At the ωB97X-D3(BJ) level, gaseous SnH2Me2 (name: dihydridodimethyltin) shows a centre-to-ligand Sn–H distance of 1.710 Å, a centre-to-ligand Sn–C distance of 2.135 Å, a C–Sn–C interatomic angle of 110 degrees, a ∠C–Sn–H of 110 degrees and a H–Sn–H interatomic angle of 108 degrees.